Simulation summary

HSE06 hybrid DFT run on monoclinic ZrO₂, La_{Zr}-N_{O} associate, charge +1, spin 1/2, on the O site with 3 Zr at a mean 2.09 Å, about C1 symmetry, nucleus: Zr with 7 O at 2.04 to 2.31 Å, 3.15 Å from the atom with the most spin (remark: the isotropic part is numerically unsure by about 3 MHz; the isotropic part lacks core polarization) finished: isotropic ⁹¹Zr hyperfine coupling a = -16.4 MHz
PBEsol on HSE06 geometries run on ordered Hf₀.₅Zr₀.₅O₂ in Pc, no. 7, Sr_{Hf}-Y_{Hf} associate, polar orthorhombic phase, Hf and Zr in alternate (001) planes, charge 0, spin 1/2, about C1 symmetry, nucleus: Zr with 7 O at 2.08 to 2.30 Å, 2.11 Å from the atom with the most spin (remark: a lower, rearranged state exists; the isotropic part is numerically unsure by about 3 MHz; the isotropic part lacks core polarization) finished: isotropic ⁹¹Zr hyperfine coupling a = 8.95 MHz
HSE06 hybrid DFT run on zircon (ZrSiO₄), Hᵢ-Hᵢ associate, charge -1, spin 1/2, about C1 symmetry, nucleus: Zr with 8 O at 2.15 to 2.30 Å and 2 H at 2.29 to 2.46 Å, 3.63 Å from the atom with the most spin (remark: hardly checked against measurements for such a metal; this charge is never the stable one; much of the isotropic part may be the PAW potential's error; the isotropic part is numerically unsure by about 3 MHz; the orbital term is left out, and may be large; the isotropic part lacks core polarization) finished: isotropic ⁹¹Zr hyperfine coupling a = 14.3 MHz
HSE06 hybrid DFT run on ferroelectric orthorhombic HfO₂, Si_{Hf}-Zr_{Hf} associate, charge -1, spin 1/2, about C1 symmetry, nucleus: Zr with 7 O at 2.06 to 2.26 Å, part of the defect, 3.26 Å from the atom with the most spin (remark: the isotropic part is numerically unsure by about 3 MHz; the electron may be partly the host's own; the isotropic part lacks core polarization) finished: isotropic ⁹¹Zr hyperfine coupling a = 2.01 MHz
HSE06 hybrid DFT run on alpha-Al₂O₃ in R3̄c, no. 167, F_{O}-Zr_{Al} associate, charge -1, spin 1/2, about C1 symmetry, nucleus: Zr with 5 O at 2.06 to 2.37 Å and 1 F at 2.11 Å, part of the defect and with the most spin (remark: hardly checked against measurements for such a metal; much of the isotropic part may be the PAW potential's error; the isotropic part is numerically unsure by about 3 MHz; the orbital term is left out, and may be large; the isotropic part lacks core polarization) finished: isotropic ⁹¹Zr hyperfine coupling a = 38.6 MHz
r²SCAN on HSE06 geometries run on alpha-quartz SiO₂, N_{O}-Zr_{Si} associate, charge +2, spin 1/2, about C1 symmetry, nucleus: Zr with 6 O at 1.87 to 2.89 Å and 1 N at 2.17 Å, part of the defect, 2.17 Å from the atom with the most spin (remark: the isotropic part is numerically unsure by about 3 MHz; the isotropic part lacks core polarization; in a test radical the isotropic part was over 25% off the all-electron value) finished: isotropic ⁹¹Zr hyperfine coupling a = 16.2 MHz